With PBEsol, we obtain for the (001) surface of MnSi2 (I4/mmm) (11.0 Å film) a magnetic moment of 0.1 μB per atom.
Calculations on the (010) surface of Na3SbCo2O6 (C2/m) (13.6 Å film) with r2SCAN+rVV10 yield a magnetic moment of 0.5 μB per atom.
Calculations on Mn2Fe5Al (100) (I4/mmm, tetragonal) (3.9 Å thick layer) with PBEsol+SOC (remark: doubtful) yield a magnetic moment of 1.2 μB per atom.
Calculations on perovskite GdVO3 with r2SCAN+SOC (remark: not the ground state) yield a magnetic moment of 1.8 μB per atom.